Compound	Symmetry	System	Theory	Remark	Result
bixbyite In2O3	Ia-3	Zn on In's site next to interstitial H, charge +1, spin 1/2, on the In site with 6 O at a mean 2.19 Å, about C1 symmetry, nucleus: In with 6 O at 2.13 to 2.29 Å, 4.79 Å from the atom with the most spin	DD-PBE0 on HSE06 geometries	-	atomic spin population (Voronoi partitioning) 0.000 electrons
diamond cubic Si	Fd-3m	Sn on Si's site next to interstitial N, charge 0, spin 1/2, about Cs symmetry, nucleus: Si with 4 Si at 2.29 to 2.36 Å, 2.29 Å from the atom with the most spin, mean of 2 alike	DD-PBE0 on HSE06 geometries	sensitive to the k-mesh	atomic spin population (Voronoi partitioning) 0.028 electrons
zinc-blende SiGe	-	V_Si–P_Ge complex, an ordered alloy, charge -1, spin 1, about C3v symmetry, nucleus: Ge with 3 Si at 2.41 to 2.43 Å, with the most spin, mean of 3 alike	DD-PBE0 on HSE06 geometries	the ground state is unsure	atomic spin population (Voronoi partitioning) 0.273 electrons
diamond-cubic Ge	Fd-3m, No. 227	V_Ge–B_Ge complex, at the measured lattice, charge 0, spin 1/2, about Cs symmetry, nucleus: Ge with 4 Ge at 2.45 to 2.47 Å, 2.47 Å from the atom with the most spin, mean of 2 alike	DD-PBE0 on HSE06 geometries	sensitive to the k-mesh	atomic spin population (Voronoi partitioning) 0.045 electrons
4H-SiC	P6_3mc, No. 186	F_i–C_i complex, 4H polytype, charge -2, spin 1/2, about Cs symmetry, nucleus: Si with 4 C at 1.80 to 1.93 Å and 1 F at 1.91 Å, 1.8 Å from the atom with the most spin, mean of 2 alike	DD-PBE0 on HSE06 geometries	-	atomic spin population (Voronoi partitioning) 0.033 electrons
cubic diamond (C)	-	V_C–As_C complex, charge +1, spin 1, about D3d symmetry, nucleus: C with 4 C at 1.54 to 1.56 Å, 1.54 Å from the atom with the most spin, mean of 6 alike	r2SCAN on HSE06 geometries	-	atomic spin population (Voronoi partitioning) 0.001 electrons
quartz (SiO2)	P3_221, No. 154	Ge_Si–C_Si complex, charge +1, spin 1/2, about C1 symmetry, nucleus: Si with 4 O at 1.61 to 1.62 Å, 4.17 Å from the atom with the most spin	PBEsol on HSE06 geometries	-	atomic spin population (Voronoi partitioning) 0.000 electrons
monoclinic HfO2	-	O_i–H_i complex, charge 0, spin 1/2, about C1 symmetry, nucleus: Hf with 7 O at 2.03 to 2.26 Å, 2.19 Å from the atom with the most spin	r2SCAN on HSE06 geometries	this charge is never the stable one	atomic spin population (Voronoi partitioning) -0.010 electrons
monoclinic ZrO2	P2_1/c, No. 14	H_i defect, charge 0, spin 1/2, about C1 symmetry, nucleus: Zr with 7 O at 2.05 to 2.29 Å, 3.32 Å from the atom with the most spin	DD-PBE0 on HSE06 geometries	this charge is never the stable one	atomic spin population (Voronoi partitioning) 0.053 electrons
beta-Si3N4	P63/m	interstitial Fe, charge +2, spin 2, about Ci symmetry, nucleus: Fe with 6 N at 2.38 Å, part of the defect and with the most spin	DD-PBE0 on HSE06 geometries	-	atomic spin population (Voronoi partitioning) 3.733 electrons
InGaZnO4	P2/m	N on O's site next to a vacancy of O, Ga and Zn ordered in rows, charge 0, spin 1/2, on the O site with 2 Ga and 2 Zn at a mean 1.99 Å and the O site with 2 Ga and 2 Zn at a mean 2.03 Å, about C1 symmetry, nucleus: In with 6 O at 2.14 to 2.22 Å, 3.6 Å from the atom with the most spin	PBEsol on HSE06 geometries	this charge is never the stable one	atomic spin population (Voronoi partitioning) 0.005 electrons
HfZrO4	Pc, No. 7	H_i–V_O complex, polar orthorhombic phase, Hf and Zr in alternate (001) planes, charge -2, spin 1/2, on the O site with 1 Hf and 2 Zr at a mean 2.11 Å, about C1 symmetry, nucleus: Hf with 1 H at 2.02 Å and 6 O at 2.03 to 2.19 Å, 3.7 Å from the atom with the most spin	HSE06	-	atomic spin population (Voronoi partitioning) 0.015 electrons; s-projected spin magnetization within the atom's PAW sphere 0.001 electrons; PAW-sphere p spin population of the atom 0.001 electrons; atomic d spin population ρd (PAW sphere) 0.016 electrons
C-type Y2O3	-	V_Y defect, charge -2, spin 1/2, on the Y site with 6 O at a mean 2.28 Å, about C1 symmetry, nucleus: Y with 6 O at 2.20 to 2.37 Å, 2.29 Å from the atom with the most spin	DD-PBE0 on HSE06 geometries	this charge is never the stable one	atomic spin population (Voronoi partitioning) -0.009 electrons
A-type La2O3	-	V_La defect, charge 0, spin 1/2, about C1 symmetry, nucleus: La with 7 O at 2.27 to 2.93 Å, 4.74 Å from the atom with the most spin	DD-PBE0 on HSE06 geometries	a lower, rearranged state exists; the state is in doubt	atomic spin population (Voronoi partitioning) 0.001 electrons
beta-Ga2O3	C2/m	Zn on Ga's site, charge +1, spin 1, on the Ga site with 4 O at a mean 1.84 Å, about Cs symmetry, nucleus: Ga with 6 O at 1.92 to 2.06 Å, 2.04 Å from the atom with the most spin, mean of 2 alike	r2SCAN on HSE06 geometries	-	atomic spin population (Voronoi partitioning) -0.006 electrons
hafnon (HfSiO4)	-	V_Si defect, charge -1, spin 1/2, about C1 symmetry, nucleus: Si with 4 O at 1.63 Å, 2.91 Å from the atom with the most spin	PBEsol on HSE06 geometries	-	atomic spin population (Voronoi partitioning) 0.000 electrons
rutile SnO2	P42/mnm	Mg on Sn's site, charge 0, spin 1, about C2v symmetry, nucleus: Sn with 6 O at 2.01 to 2.08 Å, 4.68 Å from the atom with the most spin, mean of 2 alike	HSE06	-	atomic spin population (Voronoi partitioning) 0.000 electrons
sinoite (Si2N2O)	-	V_O–C_N complex, charge +2, spin 1/2, about C1 symmetry, nucleus: Si with 1 O at 1.62 Å and 3 N at 1.71 to 1.74 Å, 4.46 Å from the atom with the most spin	HSE06	-	atomic spin population (Voronoi partitioning) 0.003 electrons; s-projected spin magnetization within the atom's PAW sphere 0.001 electrons; PAW-sphere p spin population of the atom 0.002 electrons; atomic d spin population ρd (PAW sphere) 0.001 electrons